When p-type conduction in Cu₂CdSiTeSe₃ (space group Cm) is calculated with r2SCAN+SOC (remark: The undoped crystal's own electrons and holes change the coefficient by 10 μV/K or more up to 10¹⁸ per cm³ at 600 K and up to 10¹⁹ at 900 K, and the second set's often at heavier doping and lower temperature too. Those values, of which some even have their sign reversed, hang on the gap, and on giving electrons and holes the same relaxation time. r2SCAN usually makes a gap too narrow. HSE06 gives these bands a gap of 1.28 eV), the 600 K Seebeck coefficient when doped to 1e+18 carriers per cubic centimeter is 632 μV/K, the 600 K Seebeck coefficient when doped to 1e+19 carriers per cubic centimeter is 448 μV/K, the 600 K Seebeck coefficient when doped to 1e+20 carriers per cubic centimeter is 269 μV/K and the 600 K Seebeck coefficient when doped to 1e+21 carriers per cubic centimeter is 132 μV/K.